Calculated properties

Compound  Symmetry  System  Functional  Remark  Result
YLuO3  Pnma  -  HSEsol  -  calculated energy gap 6.06 eV
Ca5Mg  P4/mmm  -  r2SCAN meta-GGA  -  lattice parameter a 4.013 Å; cell parameter along the c axis 14.66 Å; crystal density 1.580 g cm⁻³; average nearest-neighbor distance ⟨dNN⟩ 3.674 Å; minimum interatomic distance 3.432 Å
Ba8RhAu2Cu  P2/m  neutral Au-site vacancy (VAu), 24-atom cell  r2SCAN meta-GGA  -  average outward displacement of the defect's nearest neighbors 0.044 Å; maximum host-atom displacement Δr_max 0.095 Å
InSn5  Cmmm  (010) surface, 14.4 Å film  DFT-LDA  doubtful: it includes the strain energy of another functional's geometry  surface energy σ 0.60 J m⁻²
pyrite-type GeN2  -  -  HSE06 hybrid DFT  -  calculated lowest direct band-gap energy E_dir 4.504 eV
Ag2CdP2S6  -  neutral antisite P on the S sublattice (PS) in a sheet, 33-atom cell  r²SCAN+D4  doubtful  CBM depth below vacuum 5.46 eV
TiMnSb  P4/nmm  -  OFR2  -  density of states within about 0.2 eV of the Fermi energy 0.532 states/eV per atom
Ge2Si5C5  P3m1  Ga substituting for Si (site 3 of 5), 1 in 20  r2SCAN meta-GGA  -  density of states within about 0.4 eV of the Fermi energy 0.103 states/eV per atom
CaTaNbRu3  I4/mmm  -  DFT (PBEsol)  -  vL (polycrystal) 5.029 km/s; S-wave velocity of the polycrystalline material 2.780 km/s; θD from the mean sound velocity 360.0 K
Sr2Ni2Sn2N  C2/m  (010) surface, 4.2 Å film  PBEsol+DMFT  -  long-time d-shell moment in the paramagnet (maximum over sites) 0.128 Bohr magnetons; highest instantaneous on-site magnetic moment of the d electrons 1.040 Bohr magnetons; QP mass enhancement 1.239
MgSb4Te7  P-3m1  neutral Mg-site vacancy (VMg), 48-atom cell, from the pure elements  r2SCAN meta-GGA  doubtful: it includes the strain energy of another functional's geometry  energy of formation 2.19 eV
Ti2Pd3  Cmcm  (110) facet, 8.9 Å film  DFT (PBEsol)  -  WF 3.98 eV